{"compound": "V_O near the a-SiO2/a-InGaZnO4 interface, model 2", "system": "5.4 Å into the amorphous SiO2 from interface 1, total charge 0, reaction: Si-Si + HCl → Si-Cl + H-Si", "method": "RPBE", "remark": "one path at one site in one model; may include a change elsewhere in the stack; not checked against measurements", "energy of the reaction-path starting point relative to the neutral site and HCl at infinite separation [eV]": 0.59, "TS energy referenced to the separated reactants, neutral site and gas-phase HCl [eV]": 2.25, "final-state energy relative to the isolated neutral site and gas-phase HCl [eV]": 0.72}